formula	space group	case	functional	remark	result
Cr$_2$Rh$_3$	I4/mmm	-	PBEsol+DMFT at 600 K with a fixed double counting	-	magnetic-ion contribution to the states at the poorer edge of the DMFT gap (0 if there is no gap or a wide band sets it) 0.00 %; mean long-time local moment on chromium in dynamical mean-field theory 1.30 Bohr magnetons
BiNiO$_4$	I4$_1$md	-	HSE06	-	maximum magnetic moment on an individual atom 1.00 Bohr magnetons; volume magnetization μ$_{0M}$ 0.17 T; E(lowest non-FM order) − E(FM) 12 meV per magnetic atom
DyZn	Cmcm	spin polarisation off	r2SCAN	-	E$_f$ -0.35 eV/atom
inverse spinel NiFe2O4	Imma	(110) surface	r2SCAN+U	may be polar	E$_{surf}$ 1.60 J m-2
Ce$_3$OsSi	Fmmm	(011) slab	r2SCAN	-	electron work function 2.57 eV
YSb3Se6	P21/m	-	r2SCAN+rVV10	-	volume per atom 28.6 Å³ per atom
Ni$_9$SiSb$_2$	P4/mmm	-	r2SCAN	-	modulus of elasticity in shear 82 GPa; elastic modulus 217 GPa
CaSi$_6$N$_8$	Imm2	-	AFQMC on cohesion (against r2SCAN)	-	AFQMC correction to the cohesive energy 0.04 eV/atom
Cs2Mg3Te4	Ibam	-	r2SCAN+rVV10	-	net spin moment 0.00 μB per atom
TaMnIr$_2$	P4/mmm	-	r2SCAN	-	E$_f$ -0.60 eV/atom
β-bismuth iron oxide	Pnma	-	r2SCAN+U	-	energy gain ΔE of the lowest spin order identified, collinear or noncollinear, vs. the candidate's own order 0.0 meV per magnetic atom; frozen-geometry noncollinear (NCL) energy gain 0.0 meV per magnetic atom; energy gain of noncollinear order over the lowest collinear state 0.0 meV per magnetic atom; stabilisation energy of non-coplanar magnetic order with respect to the lowest-energy planar or collinear order 0.0 meV per magnetic atom; ΔE = E(FM) − E(lowest order, noncollinear included) 197 meV per magnetic atom; magnetisation with non-collinear order allowed 0.00 T
CdVO$_3$	Pnma	j: 0.1, double counting: following, bands: pbesol, kelvin: 600	PBEsol+DMFT at 600 K with J = 0.1 eV, paramagnetic	-	PM-state E$_{gap}$ (DMFT) 1.0 eV; largest screened local moment along one axis from paramagnetic DMFT 0.92 Bohr magnetons; maximum instantaneous local moment along a single axis (DMFT) 1.49 Bohr magnetons